First-principles data

| Compound | System | Method | Remark | Harmonic vibrational frequency (intensity-weighted average) [cm-1] |
|---|---|---|---|---|
| α-cristobalite SiO2(101) with 4.9 single silanols per nm² | band of the bend of OH bonded to Si (mixed with the Si-O stretch of OH bonded to Si; motion of the slab's own bonds; 3 modes per cell) at the reacting site after the step O-H* + HfBr4 → O-HfBr3* + HBr, 1.6 nm² cell | GGA-PBEsol | such values missed their lab check in r2SCAN+rVV10; the product may have lower forms; less sure, as it couples to atoms that were held | 861 |